Calculated properties

Task: estimate the PBE result for orthorhombic RbPbLuF₆ [Cmc2₁].
Answer: density 6.52 g/cm³, energy above competing phases 50 meV/atom and cohesive energy 4.81 eV/atom

Task: estimate the r²SCAN result for orthorhombic VSO₄ [Cmcm].
Answer: density 3.56 g/cm³ and cohesive energy 4.97 eV/atom

Task: estimate the r²SCAN result for hexagonal TbBS₃ [P6₃/m].
Answer: density 3.88 g/cm³ and energy above competing phases 127 meV/atom

Q: What does r2SCAN+U give for cubic Fe₂BO₄ [Fd3̄m]?
A: The density is 5.15 g/cm³, the energy above competing phases is 214 meV/atom and the states at Fermi level is 0.08 per eV per atom.

Task: estimate the PBE result for triclinic Co₂B₂O₅ [P1̄].
Answer: density 4.08 g/cm³, energy above competing phases 138 meV/atom and cohesive energy 5.81 eV/atom

Q: What does r2SCAN+U give for tetragonal K₂LiMnF₆ [I4/mmm]?
A: The density is 3.31 g/cm³ and the energy above competing phases is -18 meV/atom.

Q: What does r2SCAN+rVV10 give for cubic Rb₃OBr [Pm3̄m]?
A: The density is 3.66 g/cm³, the energy above competing phases is 24 meV/atom and the cohesive energy is 2.82 eV/atom.

Q: What does r2SCAN+rVV10 give for tetragonal SnIF [P4/nmm]?
A: The density is 5.78 g/cm³ and the cohesive energy is 3.37 eV/atom.

Task: estimate the r2SCAN+rVV10 result for orthorhombic Cs₂ThAs₂ [Ibam].
Answer: density 4.75 g/cm³, energy above competing phases 139 meV/atom and cohesive energy 3.65 eV/atom

Q: What does PBE give for rhombohedral BaHgO₂ [R3̄m]?
A: The density is 6.27 g/cm³, the energy above competing phases is -221 meV/atom and the cohesive energy is 3.73 eV/atom.

Q: What does r2SCAN+rVV10 give for trigonal RbNi₂AlO₆ [P3̄1m]?
A: The density is 4.03 g/cm³, the energy above competing phases is -21 meV/atom and the cohesive energy is 4.93 eV/atom.

Task: estimate the r²SCAN result for tetragonal LiPrO₂ [I4/mcm].
Answer: density 6.28 g/cm³

Q: What does PBEsol give for monoclinic Hg₉Te [P2₁]?
A: The density is 12.42 g/cm³ and the states at Fermi level is 0.27 per eV per atom.

Q: What does r²SCAN give for monoclinic Rb₅AuBi₂ [C2/m]?
A: The density is 4.66 g/cm³, the energy above competing phases is 5 meV/atom and the cohesive energy is 1.97 eV/atom.

Q: What does r2SCAN+U give for NaCoMoO4(OH) [Cc]?
A: The density is 3.86 g/cm³ and the energy above competing phases is 31 meV/atom.

Task: estimate the r2SCAN+D3 result for enargite-type Cu₃PSe₄.
Answer: density 5.58 g/cm³ and energy above competing phases -32 meV/atom

Task: estimate the r2SCAN+rVV10 result for monoclinic SeS [C2].
Answer: density 3.58 g/cm³, energy above competing phases 27 meV/atom and cohesive energy 2.86 eV/atom
Measurements on SeS (phase not stated) find a density of 3.056 g/cm³ (273 K).

Task: estimate the PBE result for orthorhombic BaAs [Pnma].
Answer: density 5.49 g/cm³, energy above competing phases 105 meV/atom and cohesive energy 3.41 eV/atom

Task: estimate the r2SCAN+D4 result for monoclinic BiBr₃ [P2₁/c].
Answer: density 5.70 g/cm³ and energy above competing phases 25 meV/atom
Experimentally, BiBr3 (P21/c) has a density of 5.594 g/cm³.

Task: estimate the r2SCAN+U result for orthorhombic LiCrV₂O₄ [Cmmm].
Answer: density 4.88 g/cm³ and energy above competing phases 21 meV/atom

Task: estimate the r²SCAN result for tetragonal MgVMnH₆ [P4/nmm].
Answer: density 3.70 g/cm³, energy above competing phases 67 meV/atom, cohesive energy 2.78 eV/atom and states at Fermi level 0.29 per eV per atom

Task: estimate the r2SCAN+D4 result for C2H6O2Se [C2/c].
Answer: density 2.19 g/cm³ and energy above competing phases 385 meV/atom

Task: estimate the PBE result for trigonal BiVO₄ [P3₁21].
Answer: density 4.86 g/cm³, energy above competing phases 23 meV/atom and cohesive energy 5.36 eV/atom
Measurements on BiVO4 (pucherite, Pbcn) find a density of 6.57 g/cm³ (calculated from X-ray cell).

Task: estimate the r2SCAN+U result for rhombohedral Nd₄Fe₃O₁₂ [R3̄].
Answer: density 7.09 g/cm³, energy above competing phases 67 meV/atom and states at Fermi level 0.21 per eV per atom